DFT results

ωB97M-V/SMD//B3LYP-D4 with no outer waters gives the dication [Ce(C9H6NO)(H2O)6]²⁺ in water (square antiprismatic, doublet, ligand bound by 1 phenolic O and 1 ring N; ligand, in any protonation state: 8-hydroxyquinolinate) a WBO(Ce–O, ligand phenolic) of 0.61, a Wiberg bond order of the Ce–N(ring) bond of 0.31, a minimum Ce–water Wiberg bond order of 0.27 and a Ce–H₂O Wiberg bond order (highest value) of 0.30.